{"compound": "monoclinic ordered CsCuCdSe0.5S1.5", "space_group": "Cm", "method": "r²SCAN", "ΔHf [eV/atom]": -0.88}
{"compound": "tetragonal PdZr2Ge2", "space_group": "P4/mbm", "method": "r2SCAN+D3(BJ)-ATM", "ΔHf [eV/atom]": -0.86}
{"compound": "hexagonal ordered YTe0.5Se0.5", "space_group": "P6_3/mmc", "method": "OFR2", "remark": "doubtful: it includes the strain energy of another functional's geometry", "ΔHf [eV/atom]": -1.74}
{"compound": "tetragonal Rh8Ir", "space_group": "I4/mmm", "method": "HSE", "remark": "doubtful: it includes the strain energy of another functional's geometry", "ΔHf [eV/atom]": -0.01}
{"compound": "Si5CGe4", "space_group": "I-4", "method": "PET-MAD-S 1.6 (machine-learned potential)", "ΔHf [eV/atom]": 0.08}
{"compound": "Cs3As", "space_group": "P63cm", "method": "HSE", "remark": "doubtful: it includes the strain energy of another functional's geometry", "ΔHf [eV/atom]": -0.30}
{"compound": "monoclinic Cu2Ag3Co", "space_group": "C2/m", "method": "r2SCAN+rVV10", "remark": "doubtful: it includes the strain energy of another functional's geometry", "ΔHf [eV/atom]": 0.20}
{"compound": "AgCuAl4", "space_group": "P3m1", "method": "HSE", "remark": "doubtful: it includes the strain energy of another functional's geometry", "ΔHf [eV/atom]": -0.02}
{"compound": "trigonal ordered Ba0.5Sr0.5ZnSi0.5Sn0.5", "space_group": "P3m1", "method": "MACE-MPA-0 (machine-learned potential)", "ΔHf [eV/atom]": -0.43}
{"compound": "Lu5Sc3C6", "space_group": "P1", "method": "DFT-LDA", "remark": "doubtful: it includes the strain energy of another functional's geometry", "ΔHf [eV/atom]": -0.43}
{"compound": "Li2Cd2In2Te5Se", "space_group": "P1", "method": "r²SCAN", "ΔHf [eV/atom]": -0.75}
{"compound": "monoclinic Zn2Ca3Ge4", "space_group": "C2/m", "method": "PET-OMAD-S (machine-learned potential)", "ΔHf [eV/atom]": -0.54}